DFT results

Compound & Symmetry & Theory & Result \\
\hline
Fr3Cu2Cl8 & C2/m, monoclinic & r2SCAN+rVV10 & net magnetization 0.00 μB/atom \\
MgCoGe2O6 & P-1, triclinic & r2SCAN+U & formation energy per atom -2.06 eV atom⁻¹ \\
La8Ru3Rh2 & C2/m & r2SCAN & electric field gradient V_zz at Rh -6.82 ×10²¹ V/m²; quadrupole asymmetry parameter for rhodium 0.43 \\
CaPbMnCl6 & P-31c & r2SCAN+U+rVV10 shifted to the HSE06 gap & long-wavelength refractive index 1.86; high-frequency dielectric constant ε_∞ 3.47; optical constant n at 589 nm 1.91; long-wavelength birefringence 0.016; 589 nm birefringence 0.016; reciprocal dispersive power 27 \\